Simulation summary

We ran r2SCAN+rVV10 on amorphous ITZO (In:Zn:Sn = 39:32:29) (remark: a learned potential made the glass; this method failed its lab check; its conductivities tend to be low) and found that its Allen–Feldman κ at 600 K is 0.898 W m-1 K-1.

We ran r2SCAN+rVV10 on amorphous germanium-tellurium-selenium (45 at.% Ge, 16 at.% Te and 39 at.% Se) (remark: a learned potential made the glass; this method failed its lab check; its conductivities tend to be low) and found that its Allen–Feldman κ at 600 K is 0.175 W m-1 K-1.

We ran r2SCAN+rVV10 on amorphous Ta60Si40 oxide (remark: a learned potential made the glass; this method failed its lab check; its conductivities tend to be low) and found that its Allen–Feldman κ at 600 K is 0.756 W m-1 K-1.

When amorphous Hf24.6La13.9O44.3N17.2 is calculated with r2SCAN+rVV10 (remark: a learned potential made the glass; this method failed its lab check; its conductivities tend to be low), the Allen–Feldman κ at 600 K is 0.848 W m-1 K-1.

When amorphous Hf-W-Ge-Ti-O (cation ratio Hf:W:Ge:Ti = 53:28:12:7) is calculated with r2SCAN+rVV10 (remark: a learned potential made the glass; the cells have voids; this method failed its lab check; its conductivities tend to be low), the Allen–Feldman κ at 100 K is 0.314 W m-1 K-1, the Allen–Feldman κ at 150 K is 0.420 W m-1 K-1, the Allen–Feldman κ at 200 K is 0.498 W m-1 K-1, the Allen–Feldman κ at 250 K is 0.557 W m-1 K-1, the Allen–Feldman κ at 400 K is 0.660 W m-1 K-1 and the Allen–Feldman κ at 500 K is 0.695 W m-1 K-1.

We ran r2SCAN+rVV10 on amorphous Si-Mg-Al-Zr-O (cation ratio Si:Mg:Al:Zr = 46:22:17:15) (remark: a learned potential made the glass; this method failed its lab check; its conductivities tend to be low) and found that its Allen–Feldman κ at 100 K is 0.442 W m-1 K-1, its Allen–Feldman κ at 150 K is 0.630 W m-1 K-1, its Allen–Feldman κ at 200 K is 0.762 W m-1 K-1, its Allen–Feldman κ at 250 K is 0.856 W m-1 K-1, its Allen–Feldman κ at 400 K is 1.02 W m-1 K-1 and its Allen–Feldman κ at 500 K is 1.07 W m-1 K-1.

When amorphous (Zr0.35Te0.65)O2 is calculated with r2SCAN+rVV10 (remark: a learned potential made the glass; this method failed its lab check; its conductivities tend to be low), the Allen–Feldman κ at 100 K is 0.312 W m-1 K-1, the Allen–Feldman κ at 150 K is 0.415 W m-1 K-1, the Allen–Feldman κ at 200 K is 0.488 W m-1 K-1, the Allen–Feldman κ at 250 K is 0.541 W m-1 K-1, the Allen–Feldman κ at 400 K is 0.628 W m-1 K-1 and the Allen–Feldman κ at 500 K is 0.656 W m-1 K-1.

When amorphous Si35.2O53.8N11 is calculated with r2SCAN+rVV10 (remark: a learned potential made the glass; the cells have voids; this method failed its lab check; its conductivities tend to be low), the Allen–Feldman κ at 100 K is 0.455 W m-1 K-1, the Allen–Feldman κ at 150 K is 0.661 W m-1 K-1, the Allen–Feldman κ at 200 K is 0.809 W m-1 K-1, the Allen–Feldman κ at 250 K is 0.918 W m-1 K-1, the Allen–Feldman κ at 400 K is 1.11 W m-1 K-1 and the Allen–Feldman κ at 500 K is 1.19 W m-1 K-1.

We ran r2SCAN+rVV10 on amorphous Al82Y18 oxide (remark: a learned potential made the glass; this method failed its lab check; its conductivities tend to be low) and found that its Allen–Feldman κ at 600 K is 1.51 W m-1 K-1.

When amorphous silver-germanium-tellurium (19 at.% Ag, 30 at.% Ge and 51 at.% Te) is calculated with r2SCAN+rVV10 (remark: a learned potential made the glass; this method failed its lab check; its conductivities tend to be low), the Allen–Feldman κ at 600 K is 0.167 W m-1 K-1.

When amorphous Hf60Si40 oxynitride with 50% N is calculated with r2SCAN+rVV10 (remark: a learned potential made the glass; this method failed its lab check; its conductivities tend to be low), the Allen–Feldman κ at 600 K is 0.813 W m-1 K-1.

When amorphous Si35.1O54.5N10.4 is calculated with r2SCAN+rVV10 (remark: a learned potential made the glass; the cells have voids; this method failed its lab check; its conductivities tend to be low), the Allen–Feldman κ at 600 K is 1.22 W m-1 K-1.

When amorphous Si26.1Al10.3Ba3.2O39.9N20.6 is calculated with r2SCAN+rVV10 (remark: a learned potential made the glass; this method failed its lab check; its conductivities tend to be low), the Allen–Feldman κ at 100 K is 0.396 W m-1 K-1, the Allen–Feldman κ at 150 K is 0.602 W m-1 K-1, the Allen–Feldman κ at 200 K is 0.754 W m-1 K-1, the Allen–Feldman κ at 250 K is 0.867 W m-1 K-1, the Allen–Feldman κ at 400 K is 1.07 W m-1 K-1 and the Allen–Feldman κ at 500 K is 1.14 W m-1 K-1.

We ran r2SCAN+rVV10 on amorphous Sb27Ga17Ge6Te50 (remark: a learned potential made the glass; this method failed its lab check; its conductivities tend to be low) and found that its Allen–Feldman κ at 600 K is 0.149 W m-1 K-1.

When amorphous Si-Sr-Al-O (cation ratio Si:Sr:Al = 64:29:7) is calculated with r2SCAN+rVV10 (remark: a learned potential made the glass; this method failed its lab check; its conductivities tend to be low), the Allen–Feldman κ at 600 K is 0.837 W m-1 K-1.

When amorphous Hf46Al30Si24 oxide is calculated with r2SCAN+rVV10 (remark: a learned potential made the glass; this method failed its lab check; its conductivities tend to be low), the Allen–Feldman κ at 100 K is 0.345 W m-1 K-1, the Allen–Feldman κ at 150 K is 0.494 W m-1 K-1, the Allen–Feldman κ at 200 K is 0.611 W m-1 K-1, the Allen–Feldman κ at 250 K is 0.699 W m-1 K-1, the Allen–Feldman κ at 400 K is 0.850 W m-1 K-1 and the Allen–Feldman κ at 500 K is 0.900 W m-1 K-1.

We ran r2SCAN+rVV10 on amorphous Si71Na19Al10 oxide (remark: a learned potential made the glass; the cells have voids; this method failed its lab check; its conductivities tend to be low) and found that its Allen–Feldman κ at 100 K is 0.418 W m-1 K-1, its Allen–Feldman κ at 150 K is 0.576 W m-1 K-1, its Allen–Feldman κ at 200 K is 0.685 W m-1 K-1, its Allen–Feldman κ at 250 K is 0.764 W m-1 K-1, its Allen–Feldman κ at 400 K is 0.905 W m-1 K-1 and its Allen–Feldman κ at 500 K is 0.956 W m-1 K-1.

We ran r2SCAN+rVV10 on amorphous B0.7N0.3:H (30 at.% H, ρ = 2.651 g/cm³) (remark: a learned potential made the glass; the glass is under strong stress; this method failed its lab check; its conductivities tend to be low) and found that its Allen–Feldman κ at 600 K is 2.56 W m-1 K-1.

We ran r2SCAN+rVV10 on amorphous Hf-doped Y2O3 (7 cation % Hf) (remark: a learned potential made the glass; this method failed its lab check; its conductivities tend to be low) and found that its Allen–Feldman κ at 600 K is 1.04 W m-1 K-1.

When amorphous Hf47Zr40Ti13 oxide is calculated with r2SCAN+rVV10 (remark: a learned potential made the glass; this method failed its lab check; its conductivities tend to be low), the Allen–Feldman κ at 600 K is 1.13 W m-1 K-1.

When amorphous Hf-La-Al-Ta-O (cation ratio Hf:La:Al:Ta = 37:31:25:7) is calculated with r2SCAN+rVV10 (remark: a learned potential made the glass; this method failed its lab check; its conductivities tend to be low), the Allen–Feldman κ at 100 K is 0.377 W m-1 K-1, the Allen–Feldman κ at 150 K is 0.513 W m-1 K-1, the Allen–Feldman κ at 200 K is 0.615 W m-1 K-1, the Allen–Feldman κ at 250 K is 0.690 W m-1 K-1, the Allen–Feldman κ at 400 K is 0.812 W m-1 K-1 and the Allen–Feldman κ at 500 K is 0.850 W m-1 K-1.

We ran r2SCAN+rVV10 on amorphous IGZO (Zn:In:Ga = 67:20:13) (remark: a learned potential made the glass; this method failed its lab check; its conductivities tend to be low) and found that its Allen–Feldman κ at 600 K is 0.853 W m-1 K-1.

When amorphous germanium-tellurium (47 at.% Ge and 53 at.% Te) is calculated with r2SCAN+rVV10 (remark: a learned potential made the glass; this method failed its lab check; its conductivities tend to be low), the Allen–Feldman κ at 600 K is 0.169 W m-1 K-1.

When amorphous Si19.3Al14.4Ca10.1O28.1N28.1 is calculated with r2SCAN+rVV10 (remark: a learned potential made the glass; this method failed its lab check; its conductivities tend to be low), the Allen–Feldman κ at 600 K is 1.32 W m-1 K-1.